Calculated properties

Crystal, Space group, Case, Method, Result
AsGa, F-43m, "ordered alloy with P substituting for 1 of 4 As atoms, Ga4As3P (P-43m), uncharged cell, pure shear stress on (111) along [11-2], other stresses zero", r²SCAN, elastic strain energy per atom at a shear strain of 42% 297.2 meV atom⁻¹; elastic strain energy per atom at a shear strain of 45.5% 329.9 meV atom⁻¹; elastic strain energy per atom at a shear strain of 49% 361.7 meV atom⁻¹
AlN, P63mc, "ordered alloy with Ga substituting for 1 of 2 Al atoms, wurtzite-derived AlGaN2 cell in P3m1, no net charge, (0001) planes fully occupied by gallium, shear loading along [-12-10] on (10-10), relaxed so that only the applied shear stress remains", r²SCAN, elastic strain energy per atom at a shear strain of 1.4% 0.8 meV atom⁻¹; elastic strain energy per atom at a shear strain of 3.5% 5.2 meV atom⁻¹; elastic strain energy per atom at a shear strain of 7% 20.5 meV atom⁻¹; elastic strain energy per atom at a shear strain of 10.5% 45.2 meV atom⁻¹; elastic strain energy per atom at a shear strain of 14% 78.4 meV atom⁻¹; elastic strain energy per atom at a shear strain of 17.5% 118.6 meV atom⁻¹